GGA-PBEsol predicts that Ge-doped polar orthorhombic (Pca2_1) Hf0.5Zr0.5O2 with Ge on 6.25% of the cation sites and uncompensated vacancies on 1.56% of the O sites (zero external stress, random alloy modelled by one Hf15Zr15Ge2O63 SQS) (remark: not checked against measurements) has an ε_r^S (static, mean) of 26.0, an orientationally averaged ε_∞ of 5.36, an ε_a at fixed strain (static, long axis) of 24.1, an ε_b at fixed strain (static) of 27.2 and a static dielectric constant along the polar c axis at fixed strain of 26.6.

r²SCAN+rVV10 gives P42/nmc tetragonal ZrO2, Mg on 6.25% of cation sites, compensating O vacancies on 3.12% of O sites (coherent with the (111) plane of the polar phase at 0% biaxial strain, in its own most stable orientation, one SQS supercell (Zr30Mg2O62)) (remark: this method missed its lab check) an ε_r^S (static, mean) of 38.1, a static ε_zz at fixed strain, z along the film normal and the fourfold axis at about 55° to z of 37.5, a lowest principal static dielectric constant at constant strain of 20.6, an intermediate principal static dielectric constant at constant strain of 44.6 and a highest principal component of the static clamped-strain permittivity of 49.2.

r²SCAN+rVV10 gives polar orthorhombic (Pca21) Hf0.5Zr0.5O2 with Be on 3.12% of the cation sites and compensating vacancies on 1.56% of the O sites (zero external stress, random alloy modelled by one Zr16Hf15BeO63 SQS) an ε_r^S (static, mean) of 22.6, an ε_a at fixed strain (static, long axis) of 19.5, an ε_b at fixed strain (static) of 24.1 and a static dielectric constant along the polar c axis at fixed strain of 24.1.

r²SCAN+rVV10 gives P42/nmc tetragonal HfO2, Be on 9.38% of cation sites, compensating O vacancies on 4.69% of O sites (zero external stress, random alloy modelled by one Hf29Be3O61 SQS) (remark: this method missed its lab check; the tetragonal cell is distorted, and is tetragonal only on average) an ε_r^S (static, mean) of 28.1, a lowest principal static dielectric constant at constant strain of 19.4, an intermediate principal static dielectric constant at constant strain of 24.4 and a highest principal component of the static clamped-strain permittivity of 40.5.

r²SCAN gives Ga-substituted m-phase ZrO2 (P21/c) with a Ga cation fraction of 6.25% and a compensating O-vacancy fraction of 1.56% (coherent with the (111) plane of the polar phase at +2% biaxial strain, in its own most stable orientation, one SQS supercell (Zr30Ga2O63)) (remark: not checked against measurements; functionals disagree widely) an ε_r^S (static, mean) of 22.8, an out-of-plane static dielectric constant (constant strain, long axis ~55° and twofold axis ~55° from the film normal, normal inside the obtuse angle) of 22.9, a lowest principal static dielectric constant at constant strain of 19.8, an intermediate principal static dielectric constant at constant strain of 22.4 and a highest principal component of the static clamped-strain permittivity of 26.0.

r²SCAN+rVV10 gives tetragonal (P42/nmc) ZrO2 with Ca on 3.12% of the cation sites and compensating vacancies on 1.56% of the O sites (clamped to the polar phase's (111) plane at +1% biaxial strain, in its own lowest orientation, one quasi-random Zr31CaO63 cell) (remark: this method missed its lab check) an ε_r^S (static, mean) of 51.5, a static ε_zz at fixed strain, z along the film normal and the fourfold axis at about 55° to z of 36.3, a lowest principal static dielectric constant at constant strain of 19.6, an intermediate principal static dielectric constant at constant strain of 48.2 and a highest principal component of the static clamped-strain permittivity of 86.7.

r²SCAN+rVV10 predicts that polar orthorhombic (Pca21) ZrO2 with Sr on 9.38% of the cation sites and compensating vacancies on 4.69% of the O sites (zero external stress, random alloy modelled by one Zr29Sr3O61 SQS) has an ε_r^S (static, mean) of 27.9, an ε_a at fixed strain (static, long axis) of 23.1, an ε_b at fixed strain (static) of 26.8 and a static dielectric constant along the polar c axis at fixed strain of 33.7.

LDA gives the Ca2HfO4 member of the Ruddlesden-Popper homologous series ((001) film at -2% biaxial strain, space group Pbca, the ideal Ruddlesden-Popper cell's axes a ≤ b, single domain at 0 K and fixed strain) (remark: not checked against measurements) an avg. static dielectric constant κ of 18.5, a zero-frequency dielectric constant for E ⊥ film plane of 15.3, a zero-frequency relative permittivity along a of 20.1, a static permittivity in the b direction of 20.1 and a c-axis static κ of 15.3.

r²SCAN gives polar orthorhombic (Pca21) Hf0.5Zr0.5O2 with Sr on 3.12% of the cation sites and compensating vacancies on 1.56% of the O sites ((001) epitaxial film, -2% biaxial strain, alloy modeled by one Zr16Hf15SrO63 SQS) (remark: not checked against measurements) an ε_r^S (static, mean) of 22.2, an out-of-plane static dielectric constant at fixed strain of 24.5, an orientationally averaged ε_∞ of 4.83, an ε_a at fixed strain (static, long axis) of 19.4, an ε_b at fixed strain (static) of 22.6 and a static dielectric constant along the polar c axis at fixed strain of 24.5.

r²SCAN+rVV10 with PBEsol's Born charges and ε∞ predicts that the Ba3Hf2O7 member of the Ruddlesden-Popper homologous series ((001) epilayer, in-plane strain +2%, space group I4/mmm, Ruddlesden-Popper prototype axes a ≤ b, monodomain, strain clamped, T = 0 K) (remark: not checked against measurements; functionals give different space groups) has an avg. static dielectric constant κ of 40.1, a zero-frequency dielectric constant for E ⊥ film plane of 19.0, a zero-frequency relative permittivity along a of 50.7, a static permittivity in the b direction of 50.7 and a c-axis static κ of 19.0.

r²SCAN+rVV10 predicts that polar orthorhombic (Pca21) HfO2 with La on 6.25% of the cation sites and compensating vacancies on 1.56% of the O sites ((001) epitaxial film, +3% biaxial strain, alloy modeled by one Hf30La2O63 SQS) (remark: not checked against measurements) has an ε_r^S (static, mean) of 26.7, an out-of-plane static dielectric constant at fixed strain of 28.4, an orientationally averaged ε_∞ of 4.66, an ε_a at fixed strain (static, long axis) of 21.2, an ε_b at fixed strain (static) of 30.7 and a static dielectric constant along the polar c axis at fixed strain of 28.4.

LDA gives P42/nmc tetragonal Hf0.5Zr0.5O2, Gd on 6.25% of cation sites, compensating O vacancies on 1.56% of O sites (zero external stress, random alloy modelled by one Hf15Zr15Gd2O63 SQS) (remark: the same calculation in r2SCAN+rVV10 missed its lab check; the cell is held, and may deform if free) an ε_r^S (static, mean) of 42.6, a lowest principal static dielectric constant at constant strain of 25.9, an intermediate principal static dielectric constant at constant strain of 45.6 and a highest principal component of the static clamped-strain permittivity of 56.2.